r²SCAN predicts that VSrTlO4 (space group P2_12_12_1) has an E_f of -2.59 eV atom⁻¹.
r²SCAN+U gives AlFeMgO4 (space group P4_122) an E_f of -2.70 eV atom⁻¹.
r²SCAN+U predicts that Sn2Fe3YCa2O12 (space group P1) has an E_f of -2.44 eV atom⁻¹.
r²SCAN predicts that LuLiP4O12 (space group C2/c) has an E_f of -2.65 eV atom⁻¹.